Calculated properties

According to r2SCAN + T-matrix and Boltzmann transport, a substitutional tungsten impurity at the silicon site in 4H-silicon carbide (4H, Si(k) site, neutral charge state, 2 unpaired electrons, defect concentration 1×10²⁰ cm⁻³, directionally averaged) (remark: this method missed its lab check; leaves out scattering by the defect's spin or reorientation) has a κ_lat(200 K) of 180 W/m·K, a κ_lat(400 K) of 110 W/m·K and a κ_lat(600 K) of 81.1 W/m·K.